Simulation summary

compound  space group  theory  remark  hole effective mass (harmonic mean over directions) [m₀]
HfSnC₂  Cm, No. 8  DFT-PBEsol  doubtful  3.102
Sn3SiS8  C2  r2SCAN+rVV10  -  1.057